| formula | symmetry | system | method | remark | substitutional energy [eV] |
|---|---|---|---|---|---|
| RuCoNiGe6 | P3m1 | As substituting for Ge (next to 1 Co, 6 Ge and 3 Ru), 1 in 24 | r2SCAN | doubtful: it includes the strain energy of another functional's geometry | -0.11 |
| TiSiC2 | R3m, No. 160 | N dopant on a C site (N_C) (next to 1 Si and 3 Ti), 1 in every 14 substituted | MS2 | doubtful: it includes the strain energy of another functional's geometry | -2.49 |
| Os | P63/mmc | Co substituting for Os, 1 in 36 | PBE | - | 0.37 |
| Zr2W2C3 | R3m, No. 160 | Cl dopant on a C site (Cl_C) (site 2 of 3), 1 in every 12 substituted | r2SCAN+D3(BJ)-ATM+SOC | doubtful: it includes the strain energy of another functional's geometry | 1.62 |
| Pb6SSe3Te2 | P3m1, No. 156 | Li dopant on a Pb site (Li_Pb) (site 6 of 6), 1 in every 18 substituted | r2SCAN+rVV10 | - | -0.35 |
| Co3NiSi8 | Cmmm | Ru substituting for Co (site 2 of 2), 1 in 6 | PET-OMat-S (machine-learned potential) | - | 0.80 |
| AlCu | R-3m, No. 166 | Pd dopant on a Cu site (Pd_Cu), 1 in every 16 substituted | PBEsol | - | -1.28 |
| SrAl2Si2 | P-3m1, No. 164 | In dopant on a Si site (In_Si), 1 in every 12 substituted | SevenNet-l3i5 (machine-learned potential) | - | 0.83 |
| SiC7 | P-42m | H substituting for C (site 1 of 3), under +0.8% of biaxial strain in the (001) plane, 1 in 28 | LDA | doubtful: it includes the strain energy of another functional's geometry | 0.55 |
| Mg2ZnS3 | Immm, No. 71 | Au dopant on a Zn site (Au_Zn), 1 in every 5 substituted | PBEsol | doubtful: it includes the strain energy of another functional's geometry | 2.00 |
| CuZnO2 | P3m1 | F substituting for O (next to 3 Cu and 1 Zn), 1 in 18 | PBEsol | - | -1.27 |
| epsilon-gallium(II) selenide | - | Fe dopant on a Ga site (Fe_Ga) (site 2 of 2), 1 in every 16 substituted | LDA | doubtful: it includes the strain energy of another functional's geometry | 2.16 |